DFT results

Formula  Symmetry  Theory  Result
Rh2MgCa2  Immm  PET-OMat-S (machine-learned potential)  B_0 62 GPa
Rb3SbBr6  Fm-3m  PBEsol  cell volume per atom 42 Å³ per atom
AlW6Ti  P4/mmm  MACE-MPA-0 (machine-learned potential)  B_0 272 GPa
PuF3  P63/mmc  HISS  highest spin magnetic moment among all atomic sites 4.468 μB